Simulation summary

crystal & system & functional & remark & E − 0.5 E(perovskite CaTiO$_{3}$) − 0.5 E(perovskite CaHfO$_{3}$) [meV per formula unit] \\
\hline
periodic (110) heterostructure of alternating CaTiO$_{3}$ and CaHfO$_{3}$ perovskite layers & alternating 1 and 1 cation planes, zero stress & r2SCAN+rVV10 & not checked against measurements & 80.9 \\